First-principles data

CO2/Al3Ti(110) (Al-terminated); RPBE//rev-vdW-DF2 (remark: the same calculation in rev-vdW-DF2 missed its lab check); Ead (negative = bound): 0.00 eV; formation energy (gas-phase references: H2O, CH4, H2): 2.02 eV